Computed values

Formula, Space group, System, Functional, Remark, Result
ordered In0.75Ga0.25As, Pm, "neutral point defect As_i, supercell size: 32 atoms, reference: pure elements", GGA-PBEsol, -, formation energy E_f 2.0 eV
Fe4Mn, R-3m, "(0001) surface plane, thickness t = 4.0 Å", WC, doubtful: it includes the strain energy of another functional's geometry, γ_surf 3.4 J m⁻²
Mo6GaSi, Pm-3, "Al substituting for Si, 1 in 4", HSE06, -, density of states within about 0.4 eV of the Fermi energy 0.383 states/eV per atom
Ag12SnSb3, Fmm2, -, GAM, doubtful: it includes the strain energy of another functional's geometry, mixing enthalpy with respect to Pmmn Ag3Sn and Pmmn Ag3Sb -0.076 meV per atom